Calculated properties

VB (vanadium monoboride) (Fm-3m); r2SCAN meta-GGA; total magnetic moment per atom 0.00 Bohr magnetons per atom